First-principles data

DFT (PBEsol) run on NbTiHf2N [P4/mmm] finished: lowest ω_opt(Γ) (< 0 if imaginary) = 123.9 1/cm
PET-MAD-S 1.6 (machine-learned potential) run on Al2TaHf3C2 [P3m1] finished: lowest ω_opt(Γ) (< 0 if imaginary) = 58.54 1/cm
rVV10 run on SnCuS3 [R-3], -0.75% [0001] uniaxial strain finished: lowest ω_opt(Γ) (< 0 if imaginary) = 54.35 1/cm
PET-MAD-S 1.6 (machine-learned potential) run on TlY2CsSe4 [P-6m2] finished: lowest ω_opt(Γ) (< 0 if imaginary) = 34.30 1/cm
r2SCAN meta-GGA run on AlZr2 [I4/mcm], +1.5% [100] uniaxial strain finished: lowest ω_opt(Γ) (< 0 if imaginary) = 96.24 1/cm
DFT (PBEsol) run on Sn2CuAuPt4 [Amm2] finished: lowest ω_opt(Γ) (< 0 if imaginary) = 19.08 1/cm, electron-phonon coupling constant λ = 0.476, 300 K electron mean free path = 7.037 nm
MACE-MPA-0 (machine-learned potential) run on Ca3Cu2Ga [P4/mmm] finished: lowest ω_opt(Γ) (< 0 if imaginary) = 72.50 1/cm
optPBE-vdW run on GaCo3Sc2 [R-3m] finished: lowest ω_opt(Γ) (< 0 if imaginary) = 86.76 1/cm
DFT (PBEsol) run on MgCaAsBr [P4/nmm] finished: lowest ω_opt(Γ) (< 0 if imaginary) = 14.87 1/cm, mean electronic dielectric constant ε∞ = 8.153, directionally averaged long-wavelength refractive index = 2.855, birefringence (ne − no) = -0.330
rVV10 run on CaN2Cl2 [C2/m], biaxially strained by +0.8% in the (001) plane finished: lowest ω_opt(Γ) (< 0 if imaginary) = 36.32 1/cm
DFT (PBEsol) run on SnAg3NaSe4 [P-43m] finished: lowest ω_opt(Γ) (< 0 if imaginary) = -36.54 1/cm
HSE06 hybrid DFT run on Cu2RuW [I-4m2] finished: lowest ω_opt(Γ) (< 0 if imaginary) = 141.3 1/cm
HSE06 hybrid DFT run on GaCu3Ti2 [P4/mmm] finished: lowest ω_opt(Γ) (< 0 if imaginary) = 91.48 1/cm
DFT (PBEsol) run on ZrGeO4 [Cmmm] finished: lowest ω_opt(Γ) (< 0 if imaginary) = 122.7 1/cm, mean electronic dielectric constant ε∞ = 4.936, directionally averaged long-wavelength refractive index = 2.222
r2SCAN meta-GGA run on Ni2PdMn [P4/mmm] finished: lowest ω_opt(Γ) (< 0 if imaginary) = 166.6 1/cm
PET-MAD-S 1.6 (machine-learned potential) run on LuVN2 [P63/mmc], on the lattice of LuNbN2 finished: lowest ω_opt(Γ) (< 0 if imaginary) = 67.85 1/cm